First-principles data

- c-elemental silicon, complex of Au at a substitutional site and Te at a substitutional site (Au_Si–Te_Si), charge +1, spin 1, about C3v symmetry, nucleus: Si with 4 Si at 2.35 to 2.36 Å, 7.71 Å from the atom with the most spin, mean of 6 alike: hybrid DFT (HSE06) (remark: the ground state is unsure; the isotropic part lacks core polarization) ²⁹Si A-tensor principal component of least magnitude -2.31 MHz, ²⁹Si A-tensor principal component of second-largest magnitude -2.44 MHz, largest-magnitude principal component of A(²⁹Si) -5.47 MHz
- zinc-blende carborundum, Cr replacing Si (Cr_Si), 3C polytype, charge 0, spin 1, about Td symmetry, nucleus: Si with 4 C at 1.88 to 1.89 Å, 3.09 Å from the atom with the most spin, mean of 12 alike: hybrid DFT (HSE06) (remark: the isotropic part lacks core polarization) ²⁹Si A-tensor principal component of least magnitude -13.1 MHz, ²⁹Si A-tensor principal component of second-largest magnitude -13.3 MHz, largest-magnitude principal component of A(²⁹Si) -16.4 MHz